TASK run on arsenic on the gallium site near the interface of Al2O3 on cation-terminated In0.5Ga0.5As(001), 3.1 Å into the In0.5Ga0.5As from interface 1, the upper cation-terminated (001) face of In0.5Ga0.5As against Al2O3 (remark: one site in one model; the same calculation in HSE06 missed its lab check) finished: +2/+1 trap level above the In0.5Ga0.5As valence band edge = 0.14 eV